Relaxed structures from a DFT study of Ge on Si's site at the Si core of the Frank partial of vacancy type in SiC (P63mc)

They can include metastable forms and reference structures, such as a clean host or a free molecule. Learned potentials proposed many of the starting structures, and made any amorphous part.

The defect in the dipole's cell (C360GeSi359, charge +2), relaxed in r2SCAN:
720
Lattice="15.9459 -19.0004 0.0069 16.0182 19.0004 0.1043 0 0 12.3107" pbc="T T T"
Si 19.472 -8.439 0.047
C 14.196 -6.488 0.049
C 21.252 -8.998 0.051
C 19.48 -6.549 0.068
Si 15.981 -5.932 0.065
Si 21.234 -5.877 0.072
C 16.031 -4.06 0.099
C 21.252 -4.006 0.09
C 10.71 -3.706 0.065
Si 17.792 -3.443 0.103
Si 12.549 -3.336 0.1
C 17.876 -1.565 0.139
Si 21.369 -0.95 0.134
C 8.991 2.863 0.118
C 19.5 3.426 0.144
Si 16.03 4.06 0.146
C 10.69 5.602 0.114
Si 7.118 5.744 0.066
C 16.012 5.93 0.118
C 21.279 5.856 0.102
Si 12.457 6.372 0.116
Si 17.767 6.577 0.111
C 7.126 7.652 0.064
C 12.468 8.251 0.095
C 17.769 8.466 0.089
Si 10.659 8.676 0.086
Si 15.99 9.079 0.089
C 10.663 10.559 0.066
C 12.694 -1.511 0.18
Si 10.982 -0.871 0.231
Si 16.131 -0.939 0.152
C 16.134 0.928 0.182
C 21.389 0.907 0.247
Si 14.391 1.55 0.201
Si 19.537 1.568 0.196
C 14.298 3.409 0.157
Si 10.735 3.743 0.151
Si 21.244 4.013 0.161
C 11.047 0.917 0.29
Si 9.226 1.023 0.396
Si 6.358 0.233 1.224
C 4.494 -0.356 1.348
C 7.999 -3.315 1.406
C 2.628 -2.9 1.448
Si 4.459 -2.303 1.42
Si 0.802 0.325 1.434
C 25.345 0.417 1.446
C 16.784 -16.752 1.475
C 18.618 -14.2 1.522
C 13.232 -14.036 1.506
Si 15.036 -13.484 1.517
Si 20.408 -13.519 1.548
C 15.04 -11.569 1.543
C 9.729 -11.092 1.523
Si 13.286 -10.82 1.539
C 7.944 -8.382 1.502
Si 11.514 -8.144 1.539
C 6.165 -5.67 1.478
Si 7.97 -5.219 1.463
C 6.351 2.285 1.48
Si 2.67 2.879 1.472
C 20.401 -11.589 1.574
Si 18.608 -10.997 1.562
C 18.598 -9.097 1.58
C 13.264 -8.931 1.554
C 23.925 -8.75 1.601
Si 16.83 -8.458 1.576
Si 22.118 -8.312 1.595
C 16.844 -6.568 1.601
C 22.118 -6.441 1.608
C 11.519 -6.264 1.556
Si 18.609 -5.941 1.61
Si 13.339 -5.832 1.59
Si 23.867 -5.726 1.604
C 18.648 -4.063 1.636
C 13.399 -3.983 1.634
C 23.849 -3.902 1.605
Si 15.181 -3.42 1.644
Si 20.396 -3.411 1.636
Si 9.818 -3.009 1.607
Si 25.507 -3 1.598
C 29.117 -2.944 1.581
Si 24.238 -1.139 1.56
C 30.903 -0.308 1.556
Si 27.263 0.515 1.557
C 27.376 2.519 1.583
Si 29.204 3.034 1.591
Si 8.04 3.306 1.631
Si 23.871 3.825 1.624
C 8.03 5.216 1.617
C 23.931 5.656 1.601
Si 25.751 6.02 1.619
Si 9.777 6.093 1.645
Si 20.411 6.519 1.644
C 9.797 7.978 1.628
Si 7.982 8.369 1.605
C 15.124 8.422 1.632
C 20.418 8.395 1.62
Si 23.993 8.734 1.612
Si 13.328 8.938 1.63
Si 18.653 9.083 1.624
C 13.32 10.838 1.609
C 18.642 10.979 1.607
Si 11.511 11.29 1.603
Si 22.202 11.423 1.603
Si 16.858 11.634 1.605
C 11.496 13.21 1.592
C 16.842 13.556 1.587
Si 13.222 14.075 1.589
Si 18.64 14.176 1.579
Si 14.98 16.748 1.565
C 15.28 -1.555 1.688
C 20.498 -1.539 1.669
Si 13.551 -0.917 1.717
Si 18.735 -0.948 1.68
C 13.574 0.925 1.748
C 18.731 0.923 1.724
Si 16.968 1.565 1.713
C 11.682 3.319 1.702
C 16.902 3.438 1.685
C 22.095 3.365 1.688
Si 13.41 3.989 1.691
Si 18.638 4.064 1.687
C 13.373 5.839 1.659
C 18.643 5.934 1.651
Si 15.123 6.537 1.654
C 9.952 -1.179 1.799
Si 11.831 1.505 1.803
Si 22.208 1.528 1.876
C 8.767 -0.069 2.044
C 7.284 -0.558 2.611
Si 7.182 -2.507 2.901
Si 3.572 0.307 2.921
Si 24.504 1.273 2.896
C 14.046 -16.691 3.017
Si 15.882 -16.094 3.021
Si 8.847 -7.842 3.042
C 8.833 -5.946 3.019
Si 5.313 -4.942 3.009
C 5.347 -3 2.97
C 1.722 -0.324 2.962
C 3.588 2.238 3.002
Si 5.407 2.908 3.027
C 15.913 -14.171 3.051
Si 17.716 -13.555 3.064
Si 12.386 -13.291 3.052
C 17.716 -11.637 3.094
C 12.382 -11.382 3.073
Si 15.943 -10.968 3.088
Si 21.264 -10.889 3.121
Si 10.639 -10.56 3.065
C 15.935 -9.074 3.108
C 21.252 -8.999 3.129
C 10.6 -8.674 3.072
Si 14.178 -8.365 3.101
Si 19.473 -8.438 3.125
Si 24.799 -8.05 3.143
C 14.196 -6.488 3.126
C 19.481 -6.547 3.146
C 24.802 -6.176 3.142
Si 15.981 -5.931 3.143
Si 21.235 -5.872 3.149
Si 10.661 -5.569 3.095
Si 26.524 -5.281 3.14
C 10.71 -3.706 3.143
Si 22.994 -3.327 3.14
C 26.499 -3.343 3.135
Si 28.17 -2.35 3.117
C 23.165 -1.417 3.119
C 28.092 -0.274 3.087
Si 29.985 0.357 3.098
C 24.705 3.094 3.116
Si 26.555 3.335 3.135
C 5.383 4.87 3.08
C 26.602 5.251 3.144
Si 7.118 5.743 3.144
Si 23.07 6.345 3.15
C 7.127 7.652 3.142
C 23.076 8.212 3.15
C 10.664 10.559 3.144
C 21.304 10.852 3.144
C 15.975 10.981 3.148
Si 14.175 11.547 3.145
Si 19.538 11.592 3.142
C 14.149 13.489 3.129
C 19.529 13.51 3.122
Si 15.931 14.185 3.123
C 15.905 16.116 3.105
Si 17.732 16.751 3.091
C 16.032 -4.06 3.176
C 21.255 -3.999 3.167
Si 17.793 -3.441 3.18
Si 12.549 -3.336 3.177
C 17.878 -1.564 3.213
Si 16.134 -0.938 3.226
Si 21.364 -0.918 3.217
C 8.991 2.863 3.196
C 14.297 3.408 3.233
C 19.494 3.424 3.224
Si 10.735 3.743 3.228
Si 21.242 4.002 3.224
Si 16.03 4.058 3.222
C 10.69 5.602 3.192
C 16.011 5.93 3.195
C 21.275 5.857 3.182
Si 12.457 6.372 3.193
Si 17.767 6.577 3.188
C 12.469 8.25 3.173
C 17.769 8.466 3.166
Si 10.659 8.675 3.164
Si 21.32 8.967 3.156
Si 15.99 9.079 3.167
C 12.694 -1.511 3.257
Si 10.982 -0.871 3.308
C 16.14 0.929 3.251
C 21.29 0.916 3.348
Si 14.395 1.55 3.273
Si 19.55 1.556 3.284
C 11.047 0.917 3.366
Si 9.226 1.023 3.474
Si 6.359 0.233 4.302
C 4.494 -0.356 4.426
Si 7.971 -5.219 4.54
C 8 -3.315 4.484
C 2.629 -2.9 4.527
Si 4.46 -2.303 4.498
Si 0.798 0.325 4.513
C 25.269 0.454 4.464
C 16.784 -16.752 4.554
C 18.617 -14.2 4.599
C 13.233 -14.036 4.584
Si 15.035 -13.485 4.594
Si 20.408 -13.519 4.626
C 15.041 -11.569 4.621
C 9.729 -11.094 4.599
Si 18.608 -10.998 4.64
Si 13.287 -10.819 4.616
C 13.265 -8.929 4.633
C 7.945 -8.38 4.58
Si 11.514 -8.142 4.617
C 11.52 -6.263 4.634
C 6.165 -5.67 4.555
Si 24.234 -1.115 4.634
C 30.9 -0.307 4.633
Si 27.202 0.531 4.588
C 6.351 2.285 4.558
Si 2.669 2.879 4.55
Si 14.978 16.751 4.643
C 20.4 -11.59 4.652
C 18.597 -9.097 4.657
C 23.924 -8.752 4.679
Si 16.829 -8.458 4.654
Si 22.118 -8.311 4.672
C 16.844 -6.568 4.679
C 22.118 -6.44 4.685
Si 18.609 -5.941 4.688
Si 13.339 -5.831 4.667
Si 23.866 -5.72 4.679
C 18.647 -4.065 4.713
C 13.399 -3.983 4.711
C 23.846 -3.894 4.678
Si 15.181 -3.42 4.72
Si 20.395 -3.41 4.712
Si 9.818 -3.009 4.685
Si 25.502 -2.987 4.676
C 29.114 -2.939 4.657
C 20.493 -1.544 4.745
C 27.369 2.522 4.656
Si 29.195 3.031 4.665
Si 8.04 3.306 4.709
Si 23.876 3.81 4.671
C 8.03 5.216 4.695
C 23.932 5.652 4.673
C 13.373 5.839 4.736
C 18.64 5.935 4.729
Si 25.754 6.013 4.687
Si 9.777 6.093 4.723
Si 15.123 6.537 4.73
Si 20.409 6.521 4.716
C 9.797 7.978 4.705
Si 7.982 8.368 4.683
C 15.124 8.422 4.709
C 20.416 8.398 4.697
Si 23.994 8.736 4.689
Si 13.328 8.937 4.708
Si 18.653 9.084 4.701
C 13.32 10.837 4.687
C 18.641 10.98 4.684
Si 11.511 11.29 4.682
Si 22.202 11.424 4.68
Si 16.858 11.634 4.683
C 11.498 13.209 4.671
C 16.842 13.556 4.665
Si 13.221 14.078 4.665
Si 18.64 14.176 4.657
C 15.28 -1.554 4.763
Si 13.551 -0.916 4.793
Si 18.731 -0.941 4.756
C 13.575 0.925 4.822
C 18.7 0.927 4.802
Si 16.958 1.564 4.792
C 11.682 3.319 4.779
C 16.895 3.439 4.763
C 22.091 3.363 4.759
Si 13.409 3.989 4.768
Si 18.634 4.063 4.757
C 9.953 -1.179 4.877
Si 11.831 1.505 4.879
Si 22.168 1.519 4.935
C 8.768 -0.069 5.122
C 7.285 -0.558 5.689
Si 24.475 1.275 5.935
C 5.347 -3 6.048
Si 7.183 -2.507 5.979
C 1.72 -0.324 6.04
Si 3.571 0.307 5.999
C 14.04 -16.691 6.094
Si 15.878 -16.096 6.098
C 15.912 -14.172 6.129
Si 17.715 -13.555 6.142
Si 12.383 -13.292 6.126
Si 10.638 -10.56 6.14
C 10.6 -8.674 6.15
Si 8.847 -7.842 6.12
C 8.833 -5.946 6.098
Si 5.314 -4.943 6.087
C 28.056 -0.271 6.138
C 3.587 2.237 6.08
Si 5.407 2.908 6.105
C 17.716 -11.637 6.171
C 12.382 -11.382 6.15
Si 15.943 -10.969 6.166
Si 21.264 -10.889 6.199
C 15.934 -9.074 6.186
C 21.252 -8.999 6.206
Si 14.178 -8.365 6.179
Si 19.472 -8.438 6.202
Si 24.798 -8.049 6.219
C 14.195 -6.488 6.204
C 19.48 -6.548 6.223
C 24.8 -6.175 6.216
Si 15.98 -5.932 6.22
Si 21.234 -5.874 6.226
Si 10.662 -5.568 6.173
Si 26.522 -5.28 6.216
C 21.252 -4.003 6.243
C 10.711 -3.706 6.221
Si 22.989 -3.327 6.214
C 26.493 -3.344 6.212
Si 28.159 -2.345 6.188
C 23.153 -1.422 6.194
Si 29.965 0.357 6.164
C 24.694 3.094 6.185
Si 26.544 3.331 6.2
C 5.383 4.87 6.158
C 26.599 5.249 6.22
Si 7.118 5.743 6.221
Si 23.069 6.346 6.218
C 7.126 7.651 6.22
C 23.075 8.213 6.225
C 17.768 8.467 6.244
Si 10.659 8.675 6.242
Si 21.32 8.968 6.232
Si 15.99 9.079 6.244
C 10.663 10.558 6.222
C 21.304 10.853 6.221
C 15.975 10.981 6.225
Si 14.175 11.547 6.222
Si 19.537 11.592 6.219
C 14.149 13.489 6.205
C 19.529 13.51 6.2
Si 15.931 14.185 6.201
C 15.904 16.116 6.182
Si 17.731 16.75 6.168
C 16.03 -4.06 6.254
Si 17.791 -3.443 6.256
Si 12.55 -3.336 6.255
C 17.871 -1.567 6.288
C 12.696 -1.511 6.335
Si 16.129 -0.938 6.303
Si 21.355 -0.921 6.29
C 16.125 0.929 6.33
Si 19.528 1.556 6.347
C 8.992 2.863 6.274
C 14.294 3.409 6.311
C 19.488 3.426 6.297
Si 10.735 3.743 6.306
Si 21.236 4.008 6.282
Si 16.026 4.059 6.298
C 10.69 5.602 6.269
C 16.01 5.931 6.273
C 21.272 5.862 6.254
Si 12.457 6.372 6.271
Si 17.765 6.578 6.263
C 12.469 8.25 6.251
Si 10.983 -0.871 6.386
C 11.049 0.917 6.444
C 21.263 0.914 6.422
Si 14.387 1.55 6.352
Si 9.227 1.023 6.551
Si 6.359 0.233 7.379
C 4.494 -0.356 7.504
C 25.245 0.455 7.542
C 16.781 -16.753 7.631
C 6.165 -5.67 7.633
Si 7.971 -5.219 7.618
C 8 -3.315 7.562
C 2.629 -2.9 7.604
Si 4.46 -2.303 7.576
Si 0.796 0.325 7.588
Si 27.175 0.531 7.641
C 6.351 2.285 7.635
Si 2.668 2.879 7.628
C 18.617 -14.201 7.677
C 13.229 -14.038 7.662
Si 15.032 -13.486 7.671
Si 20.408 -13.519 7.704
C 15.039 -11.57 7.699
C 20.4 -11.59 7.729
C 9.729 -11.092 7.675
Si 18.608 -10.998 7.717
Si 13.286 -10.819 7.693
C 18.597 -9.098 7.735
C 13.264 -8.93 7.711
Si 16.829 -8.459 7.731
C 7.944 -8.382 7.658
Si 22.117 -8.312 7.75
Si 11.514 -8.144 7.695
C 11.519 -6.264 7.712
Si 13.339 -5.831 7.745
C 29.111 -2.942 7.729
Si 24.22 -1.121 7.706
C 30.889 -0.309 7.704
C 27.36 2.519 7.732
Si 29.188 3.03 7.737
Si 23.869 3.825 7.725
C 23.928 5.66 7.745
C 11.496 13.209 7.749
C 16.842 13.556 7.742
Si 13.22 14.076 7.74
Si 18.64 14.175 7.734
Si 14.974 16.748 7.718
C 23.924 -8.751 7.756
C 16.843 -6.569 7.756
C 22.117 -6.441 7.763
Si 18.607 -5.943 7.765
Si 23.865 -5.723 7.754
C 18.643 -4.067 7.79
C 13.399 -3.983 7.789
C 23.843 -3.899 7.752
Si 15.181 -3.42 7.798
Si 20.389 -3.417 7.786
Si 9.819 -3.009 7.763
Si 25.496 -2.989 7.75
C 15.281 -1.554 7.843
C 20.478 -1.551 7.816
Si 18.719 -0.947 7.829
Si 8.041 3.305 7.787
C 16.892 3.439 7.84
C 22.082 3.378 7.823
Si 13.409 3.989 7.847
Si 18.628 4.067 7.825
C 8.03 5.216 7.773
C 13.373 5.839 7.815
C 18.639 5.937 7.806
Si 25.752 6.018 7.757
Si 9.777 6.093 7.8
Si 15.123 6.537 7.809
Si 20.408 6.524 7.788
C 9.797 7.978 7.783
Si 7.982 8.369 7.761
C 15.124 8.422 7.788
C 20.417 8.399 7.775
Si 23.993 8.733 7.766
Si 13.328 8.937 7.785
Si 18.652 9.084 7.778
C 13.319 10.838 7.764
C 18.642 10.98 7.762
Si 11.511 11.29 7.759
Si 22.202 11.423 7.758
Si 16.858 11.634 7.76
Si 13.551 -0.916 7.872
C 13.574 0.926 7.904
C 18.679 0.923 7.869
Si 16.941 1.565 7.867
C 11.682 3.319 7.857
C 9.953 -1.179 7.954
Si 11.831 1.505 7.958
Si 22.145 1.537 7.966
C 8.768 -0.069 8.199
C 7.285 -0.558 8.766
Si 24.396 1.311 8.951
C 5.347 -3.001 9.125
Si 7.183 -2.507 9.056
C 1.719 -0.325 9.115
Si 3.571 0.307 9.075
C 14.033 -16.692 9.171
Si 15.879 -16.095 9.175
C 15.91 -14.173 9.206
Si 17.715 -13.556 9.219
Si 12.381 -13.29 9.201
C 17.715 -11.638 9.249
C 12.38 -11.382 9.228
Si 15.943 -10.968 9.243
Si 10.636 -10.563 9.217
C 10.599 -8.676 9.228
Si 8.846 -7.843 9.197
C 8.833 -5.946 9.175
Si 5.314 -4.943 9.164
C 28.045 -0.306 9.168
Si 29.979 0.359 9.24
C 3.587 2.237 9.157
Si 5.407 2.908 9.183
C 24.684 3.104 9.243
C 5.383 4.87 9.235
Si 17.731 16.75 9.245
Si 21.264 -10.888 9.277
C 15.934 -9.074 9.264
C 21.252 -8.998 9.284
Si 14.178 -8.366 9.256
Si 19.472 -8.439 9.28
Si 24.798 -8.049 9.297
C 14.195 -6.489 9.282
C 19.479 -6.55 9.301
C 24.799 -6.174 9.294
Si 15.98 -5.932 9.298
Si 21.232 -5.877 9.304
Si 10.661 -5.569 9.25
Si 26.52 -5.281 9.293
C 16.031 -4.06 9.332
C 21.247 -4.006 9.32
C 10.711 -3.706 9.298
Si 17.791 -3.443 9.336
Si 12.549 -3.336 9.332
Si 22.982 -3.339 9.285
C 26.489 -3.343 9.288
Si 28.158 -2.365 9.26
C 23.125 -1.442 9.259
Si 26.532 3.349 9.256
Si 21.227 4.023 9.333
C 26.594 5.256 9.293
C 10.69 5.602 9.347
Si 7.118 5.743 9.299
C 21.272 5.865 9.333
Si 23.072 6.338 9.296
Si 12.457 6.372 9.349
Si 17.766 6.578 9.342
C 7.126 7.652 9.297
C 23.077 8.207 9.305
C 12.468 8.25 9.328
C 17.769 8.466 9.322
Si 10.659 8.675 9.319
Si 21.32 8.965 9.311
Si 15.99 9.079 9.322
C 10.663 10.559 9.299
C 21.304 10.851 9.3
C 15.975 10.981 9.303
Si 14.175 11.547 9.3
Si 19.538 11.591 9.297
C 14.148 13.49 9.282
C 19.529 13.509 9.277
Si 15.93 14.185 9.278
C 15.903 16.116 9.259
C 17.874 -1.565 9.371
C 12.695 -1.511 9.413
Si 21.336 -0.95 9.355
Si 16.13 -0.938 9.384
C 16.13 0.93 9.415
C 21.231 0.899 9.448
Si 14.388 1.55 9.434
Si 19.478 1.563 9.403
C 8.991 2.863 9.352
C 14.296 3.409 9.391
C 19.485 3.427 9.371
Si 10.735 3.743 9.385
Si 16.028 4.06 9.378
C 16.011 5.93 9.352
Si 10.983 -0.871 9.464
C 11.048 0.917 9.523
Si 9.226 1.023 9.629
Si 6.359 0.233 10.456
C 7.999 -3.315 10.639
C 4.494 -0.356 10.581
C 24.872 0.549 10.649
C 16.783 -16.753 10.707
C 13.23 -14.032 10.739
Si 15.036 -13.482 10.75
C 7.944 -8.383 10.736
C 6.165 -5.671 10.711
Si 7.971 -5.219 10.696
C 2.628 -2.9 10.681
Si 4.459 -2.304 10.653
Si 0.799 0.325 10.664
C 6.351 2.285 10.712
Si 2.67 2.879 10.705
C 18.617 -14.201 10.754
Si 20.408 -13.519 10.781
C 15.04 -11.569 10.777
C 20.4 -11.59 10.807
C 9.724 -11.101 10.754
Si 18.608 -10.998 10.795
Si 13.285 -10.82 10.77
C 18.597 -9.098 10.813
C 13.264 -8.931 10.789
C 23.924 -8.751 10.834
Si 16.829 -8.458 10.809
Si 22.118 -8.311 10.828
Si 11.514 -8.144 10.772
C 16.843 -6.569 10.834
C 22.118 -6.438 10.841
C 11.52 -6.264 10.789
Si 18.608 -5.943 10.843
Si 13.339 -5.832 10.823
Si 23.867 -5.717 10.833
C 23.846 -3.887 10.831
Si 9.818 -3.009 10.841
Si 25.502 -2.97 10.827
C 29.109 -2.938 10.808
Si 24.142 -1.145 10.795
C 30.892 -0.307 10.782
Ge 27.232 0.558 10.758
C 27.348 2.594 10.812
Si 29.205 3.044 10.818
Si 23.877 3.784 10.801
C 23.923 5.626 10.832
Si 25.745 6.009 10.835
Si 7.981 8.369 10.838
Si 23.992 8.733 10.844
C 13.32 10.838 10.842
C 18.642 10.979 10.84
Si 11.511 11.29 10.836
Si 22.202 11.423 10.836
Si 16.858 11.634 10.838
C 11.496 13.209 10.824
C 16.842 13.556 10.82
Si 13.219 14.076 10.819
Si 18.64 14.175 10.812
Si 14.976 16.748 10.795
C 18.646 -4.066 10.869
C 13.399 -3.983 10.867
Si 15.181 -3.42 10.877
Si 20.393 -3.418 10.869
C 15.281 -1.554 10.922
C 20.491 -1.547 10.904
Si 18.726 -0.947 10.914
Si 8.04 3.306 10.864
C 11.682 3.319 10.935
C 16.899 3.439 10.921
C 22.076 3.365 10.894
Si 13.41 3.989 10.925
Si 18.634 4.068 10.911
C 8.03 5.216 10.85
C 13.373 5.84 10.893
C 18.642 5.936 10.886
Si 9.777 6.093 10.878
Si 15.123 6.537 10.887
Si 20.41 6.521 10.872
C 9.797 7.978 10.861
C 15.124 8.422 10.866
C 20.418 8.396 10.855
Si 13.328 8.937 10.863
Si 18.653 9.084 10.857
C 9.953 -1.179 11.032
Si 13.55 -0.917 10.95
C 13.574 0.925 10.983
C 18.707 0.928 10.964
Si 11.831 1.505 11.037
Si 16.952 1.565 10.954
Si 21.846 1.601 10.97
C 8.768 -0.069 11.277
C 7.285 -0.558 11.844
Si 7.182 -2.507 12.134
C 14.04 -16.691 12.247
Si 5.314 -4.943 12.242
C 5.347 -3.001 12.202
C 1.72 -0.324 12.193
Si 3.571 0.307 12.153
C 3.588 2.238 12.235
Si 15.883 -16.094 12.253
C 15.913 -14.172 12.283
Si 17.716 -13.555 12.297
Si 12.385 -13.293 12.285
C 17.716 -11.637 12.327
C 12.376 -11.386 12.306
Si 15.943 -10.968 12.321
Si 10.634 -10.563 12.296
C 15.935 -9.074 12.341
C 10.598 -8.677 12.304
Si 14.178 -8.365 12.334
Si 8.846 -7.843 12.274
C 8.833 -5.947 12.252
Si 10.661 -5.569 12.328
Si 29.997 0.358 12.328
Si 24.757 1.3 12.276
Si 5.408 2.908 12.26
C 5.383 4.87 12.313
C 15.904 16.116 12.336
Si 17.731 16.75 12.322
Si 21.264 -10.888 12.354
Si 24.798 -8.048 12.374
C 24.8 -6.173 12.372
Si 26.522 -5.281 12.369
Si 22.991 -3.345 12.38
C 26.494 -3.341 12.363
Si 28.17 -2.365 12.353
C 23.148 -1.448 12.371
C 28.092 -0.304 12.358
C 24.658 3.081 12.367
Si 26.571 3.356 12.38
C 26.585 5.252 12.382
Si 23.075 6.339 12.38
C 23.077 8.207 12.382
Si 21.321 8.965 12.389
C 21.304 10.851 12.377
C 15.975 10.981 12.381
Si 14.175 11.547 12.377
Si 19.538 11.591 12.375
C 14.148 13.49 12.36
C 19.529 13.509 12.355
Si 15.931 14.185 12.355
